C16H12K2O6 (P21/c), S(O) defect, site 4e at 0.42 0.24 0.42, in equilibrium with the phases into which the crystal would decompose by r2SCAN+rVV10 with HSE06 band edges (remark: Its formation energy is below zero at every Fermi level, so either the crystal takes up this defect in bulk, or a competing phase that would limit it isn't listed) => E_form (E_F at midgap) -0.30 eV
orthorhombic perovskite strontium zirconate (Pnma), Cl(O) defect, site 4c at 0.48 0.25 0.57, in the growth that favours it most by r2SCAN with HSE06 band edges (remark: further charges may be stable) => E_form (E_F at midgap) 0.49 eV
RhSF (P3m1), interstitial Rh, in the growth that favours it most by r2SCAN+rVV10 with HSE06 band edges => E_form (E_F at midgap) 2.02 eV
wurtzite GaSb (P63mc), Ga on Sb's site, in the growth that favours it most by r2SCAN+rVV10 with HSE06 band edges (remark: further charges may be stable) => E_form (E_F at midgap) 0.45 eV
CaInF5 (C2/c), La on Ca's site, in the growth that favours it most by r2SCAN with HSE06 band edges => E_form (E_F at midgap) -1.19 eV
LaOS (Cmce), Cl on O's site, in the growth that favours it most by r2SCAN with HSE06 band edges (remark: further charges may be stable) => E_form (E_F at midgap) 2.85 eV
LaMg2NbN4 (Pmn21), Al on Mg's site, in the growth that favours it most by r2SCAN with HSE06 band edges (remark: further charges may be stable) => E_form (E_F at midgap) 0.22 eV
antifluorite Na2Se (Fm-3m), V on Na's site, in the growth that favours it most by r2SCAN+rVV10 with HSE06 band edges => E_form (E_F at midgap) 0.95 eV
YAuS2 (R-3m), V(Au) defect, in the growth that favours it most by r2SCAN+rVV10 with HSE06 band edges => E_form (E_F at midgap) 0.09 eV
TiSnO4 (I41md), interstitial O, in the growth that favours it most by r2SCAN with HSE06 band edges (remark: further charges may be stable) => E_form (E_F at midgap) 3.20 eV
YCuTeS (P21/c), Mg on Cu's site, in the growth that favours it most by r2SCAN with HSE06 band edges => E_form (E_F at midgap) 1.04 eV
SrBi6O4(PO4)4 (P-1), F(O) defect, site 2i at 0.32 0.91 0.9, in the growth that favours it most by r2SCAN with HSE06 band edges (remark: further charges may be stable) => E_form (E_F at midgap) 0.05 eV